DFT results

F⁺ fragment ion production via e⁻ + (CF3CO)2O → CF3C(O)OC(O)CF2 + F⁺ + 2e⁻ in the gas phase (parent molecule: trifluoroacetic anhydride) was studied in ωB97M-V//ωB97X-D3(BJ), where its thermochemical threshold energy at 0 K equals 22.30 eV.
the formation of CHCHCHCHCH(ad) from an adsorbed Cp ligand on (110)-oriented molybdenum was studied in r²SCAN+rVV10//rev-vdW-DF2 (remark: not checked against measurements), where its reaction energy (each species adsorbed separately) equals -0.61 eV.
Cu [Fm-3m] (sheared along [001] on (110), cell otherwise free to relax) was studied in r2SCAN (remark: past the first instability in r2SCAN), where its volume change (at 21% shear strain) equals 3.7 %, its volume change (at 24.5% shear strain) equals 4.8 %, its volume change (at 26.4% shear strain) equals 5.5 %, its volume change (at 28% shear strain) equals 6.0 %, its volume change (at 29.8% shear strain) equals 6.5 % and its volume change (at 31.5% shear strain) equals 7.1 %.
the gas-phase dissociative ionization e⁻ + ZrCl4(OMe2) → ZrCl4⁺ + Me2O + 2 e⁻ was studied in B2GP-PLYP-D3(BJ)//ωB97X-D3(BJ) (remark: not checked against measurements), where its thermochemical threshold energy at 0 K equals 12.10 eV.
Within RPBE//r²SCAN+rVV10, the reaction O-TaCl4* + H2O → O-TaCl3(OH)* + HCl (co-reactant's ligand exchange; following O-H* + TaCl5 → O-TaCl4* + HCl; the grafted Ta is bonded to one O and one OH of the surface) on amorphous InGaZnO4 surface bearing 6.9 OH groups per nm² (surface cell area 1.16 nm²) (remark: r2SCAN+rVV10 missed its lab check on barriers; a higher saddle may lie on the way; one patch of a glass that a learned potential made; other bonds change too) is found to have an activation barrier (from the adsorbed state) of 0.45 eV and an overall barrier (largest rise from any state to a later one, desorption included) of 0.54 eV.
The complex of off-centre F_Al with one H interstitial in Al [Fm-3m] (108-site supercell, pair separation 2.66 Å, 1 common host neighbor, F coordinated by 3 Al and H by 4 Al) was studied in r2SCAN, where its shortest H-Al distance equals 1.80 Å.
Within r²SCAN+rVV10//rev-vdW-DF2, the reaction SiCl3CH3* → SiCl2CH3* + Cl* on Ru(0001) (remark: not checked against measurements) is found to have a reaction energy (each species adsorbed separately) of -2.40 eV.
The band of the Si-C stretch of CH3 bonded to Si (mixed with the wag of SiH2 bonded to C and Ge; one mode per cell) at the reacting site after the step SiH3CH3(g) → SiH2CH3* + H* (at neighbouring atoms of two dimers in one row (bare Si and bare Ge)) on clean Si(001)-2×1 (2.4 nm² cell) was studied in r²SCAN+rVV10 (remark: the product may have lower forms), where its harmonic wavenumber equals 707 cm-1 and its harmonic wavenumber with D in place of H equals 630 cm-1.
the aqueous cleavage of the Ge-O bond of Ge(OH)3-OGeH3 (a cluster model of GeO2) by HF with H3O⁺ (3 further explicit waters, etchant at 1 mol/L, its parts already together, associative path) was studied in ωB97M-V/SMD//B3LYP-D4 (remark: this method missed its lab check), where its Gibbs energy of the reactant complex relative to the separated reactants (25 °C) equals 20.4 kJ/mol, its Gibbs energy of the first transition state relative to the separated reactants (Ge-F forms and 2 H transfers, 25 °C) equals 37.6 kJ/mol, its Gibbs energy of the first intermediate relative to the separated reactants (adduct, 25 °C) equals 6.1 kJ/mol, its Gibbs energy of the second transition state relative to the separated reactants (2 H transfers, 25 °C) equals 16.4 kJ/mol, its Gibbs energy of the second intermediate relative to the separated reactants (adduct, 25 °C) equals 1.3 kJ/mol and its Gibbs energy of the third transition state relative to the separated reactants (Ge-O breaks, 25 °C) equals 26.4 kJ/mol.
Within r²SCAN on HSE06 geometries, the O-P pair (O_C–P_Si) in 4H-SiC (4H polytype, charge +2, spin 1/2, on the hexagonal site of C and the quasi-cubic site of Si, about Cs symmetry, nucleus: O with 3 Si at 1.84 Å, part of the defect, 2.62 Å from the atom with the most spin) (remark: in a test radical the isotropic part was over 25% off the all-electron value) is found to have an isotropic ¹⁷O hyperfine coupling a of -97.3 MHz and an axial ¹⁷O hyperfine coupling b (A∥ = a + 2b) of -10.1 MHz.
Ru(CH3C(CH2)C(CH2)CH2)(CO)3* → Ru(CO)3* + CH3C(CH2)C(CH2)CH2* on the Al-terminated RuAl(100) surface was studied in optB88-vdW//rev-vdW-DF2 (remark: the same calculation in rev-vdW-DF2 missed its lab check), where its activation barrier from the adsorbed reactant equals 0.01 eV.
the Sn_Ni defect 0.1 Å beneath the Ni/Si-terminated (010) surface of NiSi (axis convention b < a < c, Sn relaxes away from the substitutional site) was studied in RPBE on rescaled rev-vdW-DF2 geometries (remark: the same calculation in rev-vdW-DF2 missed its lab check on pure metals; metastable, as a structure with a displaced host atom lies lower), where its substitution energy (Sn taken from solid α-Sn, Ni returned to ferromagnetic solid Ni) equals 0.42 eV and its segregation energy (from the like site 5.0 Å deep, negative if this site is favored) equals -3.50 eV.
the aqueous reaction of the HF2⁻ ion with Zr(OH)3-NHZr(OH)3 (a model cluster for the oxidised surface of zirconium nitride) that breaks the Zr–N bond (3 additional explicit water molecules, 1 M etchant, pathway in which the metal first binds the incoming group) was studied in ωB97M-V/C-PCM//B3LYP-D4 (remark: this method missed its lab check; includes the metal's uptake of water; the metal may hold too few waters; forms with a further bridge, which can be much lower, were left out), where its Gibbs energy of the reactant complex relative to the separated reactants (25 °C) equals -123.4 kJ/mol, its Gibbs energy of the first transition state relative to the separated reactants (Zr-F forms, 25 °C) equals -121.0 kJ/mol, its Gibbs energy of the first intermediate relative to the separated reactants (with the bond whole and a new group other than water on the metal, 25 °C) equals -205.5 kJ/mol, its Gibbs energy of the second transition state relative to the separated reactants (Zr-F forms, 25 °C) equals -183.1 kJ/mol, its Gibbs energy of the second intermediate relative to the separated reactants (with the bond whole and a new group other than water on the metal, 25 °C) equals -284.5 kJ/mol and its Gibbs energy of the product complex relative to the separated reactants (25 °C) equals -255.8 kJ/mol.
2H-WS2 (P63/mmc) with Br on 6.25% of the S sites (2.3×10²¹ cm⁻³) (bulk layered crystal, periodic array of neutral dopants, at the undoped r2SCAN+rVV10 lattice, no spin-orbit coupling) was studied in LAK on r²SCAN+rVV10 geometries (remark: not checked against measurements), where its energy of the conduction valley at 0.25 of the way from K to H relative to the band edge (undoped host) equals 0.162 eV and its change on doping in the energy of the conduction valley at 0.25 of the way from K to H relative to the band edge equals 0.251 eV.
Within LDA on r²SCAN+rVV10 geometries, the 180° domain wall on (21-30) in wurtzite Al0.833Y0.167N (an IDB* with a kink every 2½ cells, whose step moves those kinks, one random arrangement of 216 sites) (remark: not checked against measurements; a lower form on the path isn't counted) is found to have a wall energy of 237 mJ/m².
Mo(CO)6 adsorbed on a full inhibitor layer of butyl(dimethylamino)dimethylsilane (bound by SiMe2(nBu)(NMe2) + H* → SiC6H15* + C2H7N; 2.7 per nm²), less one molecule per cell, on a-Al2O3 with an OH site density of 7.2 sites/nm² (1.11 nm² surface unit cell) was studied in transition-state theory on rev-vdW-DF2//r²SCAN+rVV10 (remark: not checked against measurements; one patch of a glass that a learned potential made; the reference layer relaxed to a lower form; the slab has a lower form; with estimated vibrations), where its log10 of the rate constant of molecular desorption in s⁻¹ (150 °C) equals 12.9.
Within PBEsol, a single Rh adatom on Rh(111) with 25% of the surface-layer atoms replaced by Zn (remark: the added element's arrangement is assumed) is found to have a distance to the nearest Rh atom (at the easiest hop's saddle) of 2.36 Å, a height above the clean surface's outermost atom (at the easiest hop's saddle) of 1.68 Å, a Bader charge (at the easiest hop's saddle) of -0.09 e and a magnitude of its Hirshfeld spin moment (at the easiest hop's saddle) of 0.00 μB.
Within RPBE//r²SCAN+rVV10, the ligand transfer F* + HCl → Cl* + HF, which hands Cl to the added Hf atom (originally bonded to 6 F) on (100) HfF4 with one additional HfF4 unit (surface unit cell of 1.52 nm²) (remark: not checked against measurements) is found to have an adsorption energy before reaction (negative if bound) of -0.09 eV, a reaction energy (from the separated reactants to the separated products) of 0.35 eV, a reaction energy (from the separated reactants to the adsorbed products, before desorption) of 0.21 eV and a desorption energy of the gaseous product of 0.14 eV.
Within HSE06 on r²SCAN geometries, Ge (Fd-3m) doped with 1.85 at.% substitutional As (8.1×10²⁰ cm⁻³) (periodic arrangement of neutral dopant atoms, undoped bulk r2SCAN cell dimensions, without spin-orbit coupling, E_CBM evaluated at L) (remark: not checked against measurements) is found to have a shift of the valence band edge on doping (aligned at the host's cores) of -0.071 eV, a spectral weight kept by the valence band edge of 99 %, a share of the valence band edge on As of 1.4 %, a shift of the conduction band edge on doping (aligned at the host's cores) of -0.159 eV, a spectral weight kept by the conduction band edge of 91 % and a share of the conduction band edge on As of 5.1 %.
Within transition-state theory on ωB97M-V//r²SCAN+rVV10, the reaction OctSH → C8H17S* + H* (by S-H scission, opening one of the surface's Si-O bonds; OctSH = 1-octanethiol) on a-SiO2 with an OH site density of 4.1 sites/nm² (at a gas pressure of 10 Pa, in a 2.90 nm² simulation cell) (remark: r2SCAN+rVV10 missed its lab check on sticking probabilities; a lower path may exist; one patch of a glass that a learned potential made; the product can fall back, so it assumes a further step that takes 1 s; the slab has a lower form; with estimated vibrations) is found to have a log10 of the net rate per site in s⁻¹, ignoring competing reactions (150 °C) of -13.6, a log10 of the net rate per site in s⁻¹, ignoring competing reactions (250 °C) of -12.3, a log10 of the net rate per site in s⁻¹, ignoring competing reactions (350 °C) of -12.7 and a log10 of the net rate per site in s⁻¹, ignoring competing reactions (450 °C) of -13.1.
Within LDA, a bilayer of WSSe (S-W-Se from the bottom) on MoSSe (Se-Mo-S from the bottom) in AbA CaC stacking (stacking notation starts at the bottom, capitals mark anions, common in-plane lattice imposed on the layers) (remark: not checked against measurements) is found to have an energy relative to AbA BcB stacking of -1.98 meV per unit cell, an interlayer spacing between the facing atomic planes of 2.862 Å, an electrostatic potential step (vacuum above minus below) of 124.9 mV, an interlayer shear mode of rigid layers of 21.2 cm-1 and an interlayer breathing mode of rigid layers of 32.0 cm-1.
Within HISS, a Ge dangling bond (back-bonds to two Ge and one Si) near the interface of SiO2 on strain-relaxed Si0.25Ge0.75(001) (0.5 Å into the Si0.25Ge0.75 from interface 2, total charge +1, reaction: Ge-H + H in a bond of the channel → bare Ge + H2) (remark: one path at one site in one model; the same calculation in HSE06 missed its lab check) is found to have a reverse barrier of 0.79 eV.
A free-standing (100) nanofilm (thickness 0.61 nm) of Al3Sc [Pm-3m] (3 atomic layers, Al-terminated on both sides, ordered Cl adlayer of 6 atoms/nm² on the top surface) was studied in RPBE on rescaled r²SCAN geometries (remark: this method missed its lab check on elements' work functions), where its work function (mean of the top and bottom faces) equals 4.29 eV.
A Ga atom (with a share of the trapped electrons; neighbours O at 1.86, 1.91 and 1.97 Å; nearest metal Ga at 2.44 Å; 1.61 Å from the defect) at an O vacancy holding one H (charge -1; as H on metal; the missing O was bonded to 3 Ga; nearest metals Ga at 1.5 Å, Ga at 1.6 Å, Ga at 2.1 Å, Ga at 2.7 Å and Ga at 3.4 Å) in a-In–Ga–Zn–O with cation ratio In:Ga:Zn = 1:4:1 was studied in r2SCAN (remark: such values missed their lab check; a learned potential made the glass; metals trap two of the electrons, and in HSE06 such forms are almost never as stable as charge +1), where its quadrupole coupling C_Q of ⁷¹Ga equals -27.6 MHz and its field-gradient asymmetry η equals 0.77.
t-phase Hf0.5Zr0.5O2 (P42/nmc) with 6.25% Mg (cation-site basis) and 3.12% compensating O vacancies (O-site basis) (in-plane lattice fixed to the polar phase's (001) plane at 0% biaxial strain, most stable orientation of this phase, one Hf15Zr15Mg2O62 special quasirandom structure) was studied in PBEsol (remark: the same calculation in r2SCAN+rVV10 missed its lab check; the tetragonal cell is distorted, and is tetragonal only on average), where its mean static permittivity (at fixed strain) equals 35.8, its static permittivity normal to the film (at fixed strain, with its fourfold axis in the film's plane) equals 41.8, its lowest principal static permittivity (at fixed strain) equals 21.5, its middle principal static permittivity (at fixed strain) equals 40.6 and its highest principal static permittivity (at fixed strain) equals 45.5.
Within r²SCAN+rVV10, a neutral Sn atom on Si's site in (001)-oriented silicon with a chemisorbed hydrogen adlayer (2×1 reconstruction) (2.36 nm² surface cell) (remark: its k-points omit Γ, so the gap may be too wide) is found to have a highest occupied level of the slab (with Sn in the fourth atomic layer (between the dimer rows), relative to vacuum) of -5.01 eV, a lowest unoccupied level of the slab (with Sn in the fourth atomic layer (between the dimer rows), relative to vacuum) of -3.65 eV, a highest occupied level of the slab (with Sn in the fourth atomic layer (under a dimer row), relative to vacuum) of -5.02 eV and a lowest unoccupied level of the slab (with Sn in the fourth atomic layer (under a dimer row), relative to vacuum) of -3.66 eV.
An O atom (bonded to 2 In and 2 Zn; 3.59 Å from the defect) at an O vacancy (charge +2; the missing O was bonded to 2 In and 2 Zn; nearest metals Zn at 2.0 Å, Zn at 2.4 Å, In at 2.4 Å, In at 2.7 Å and Zn at 3.0 Å) in a-In–Ga–Zn–O with cation ratio In:Ga:Zn = 5:1:6 was studied in LAK on r²SCAN geometries (remark: such values missed their lab check; a learned potential made the glass), where its quadrupole coupling C_Q of ¹⁷O equals 2.32 MHz.
Within LC-ωPBE + transition-state theory with a kT/h prefactor, a •Si≡O_3 centre near the polar-face 4H-SiC/SiO2 interface (4.6 Å into the amorphous SiO2 from interface 1, the Si face, (0001), of 4H-SiC against SiO2, total charge 0, reaction: Si• + H2 → Si-H + H) (remark: one path at one site in one model; the same calculation in HSE06 missed its lab check) is found to have a log10 of the zero-point-corrected forward rate per second (at 125 °C) of 7.8, a log10 of the zero-point-corrected forward rate per second (at 400 °C) of 10.1, a log10 of the zero-point-corrected reverse rate per second (at 125 °C) of 10.1 and a log10 of the zero-point-corrected reverse rate per second (at 400 °C) of 11.5.
A Si atom (in C5H13O2Si; bonded to 2 O and C, and to 2 O of the surface) of the adsorbed product of the step O-H* + Si(nPr)(OMe)3 → O-Si(nPr)(OMe)2* + MeOH on surface-hydroxylated m-HfO2(-111) (2.3 OH_t and 2.3 OH_br per nm²) (surface coverage 0.76 nm⁻²) was studied in PBEsol ΔSCF on r²SCAN+rVV10 geometries (remark: not checked against measurements; the product may have lower forms), where its core-level Si 2p3/2 binding-energy shift (relative to Si bonded to 3 O and C in gaseous Si(nPr)(OMe)3) equals -0.42 eV.
NH2⁺ formation by elimination of neutral GeCl from gas-phase GeCl(NH2)⁺ was studied in ωB97M-V//ωB97X-D3(BJ) (remark: not checked against measurements), where its dissociation energy at 0 K equals 5.34 eV.
Within CCSD(T)//ωB97X-D3(BJ), the gas-phase dissociative electron attachment e⁻ + AlBr3 → AlBr2⁻ + Br (remark: not checked against measurements) is found to have a thermochemical threshold energy at 0 K of 1.69 eV.
one Al atom on free-standing pristine monolayer 1H-WSe2, at 2% biaxial tension (at the first-order saddle point of the penetration path) was studied in r²SCAN+rVV10 (remark: the saddle is unconfirmed), where its deformation energy of the sheet equals 3.69 eV.